DFT results

Q: What does PBEsol+D3(BJ) give for ZnCdAsBr (R3m)?
A: The calculated band gap is 0.00 eV.